DFT results

V_O + N near the interface of a-HfO2 on a-InGaZn4O7, d_int = 0.2 Å (in a-HfO2, from interface #1)
functional: HSE06
remark: one site in one model; includes a wider rearrangement of the stack; this method missed its lab check
trap energy ET − EV for the +4/+2 transition, with respect to the a-InGaZn4O7 valence band: 1.89 eV

hydroxylated bixbyite Y2O3(111), with 3.1 bridging OH per nm², etch step HF(g) → F (on 1 Y) + H (on 1 O) (HF splitting its H-F bond, starting over Y and O), 1.94 nm² surface cell
functional: ωB97M-V//r2SCAN+rVV10
remark: not checked against measurements
E(product) − E(separated reactants): -1.94 eV